Simulation summary

compound & symmetry & functional & ΔE$_f$ [eV atom⁻¹] \\
\hline
α-Y$_2$NCl$_3$ & - & DFT-HSE06 & -2.32 \\
Co$_4$NiCu & P3m1 & r2SCAN+rVV10 & 0.01 \\